Simulation summary

(OH + H)/Si0.5Ge0.5(100) (Si–OH and Ge–H on each dimer, alternate sides of the row), F atom (bonded to B; one of 3 alike) of intact adsorbed BF3, θ = 0.82 nm⁻²; r2SCAN+rVV10 (remark: one random arrangement of the alloy); F–B bond length: 1.37 Å; height along the surface normal, measured from the adsorbate-free slab's topmost heavy atom: -0.2 Å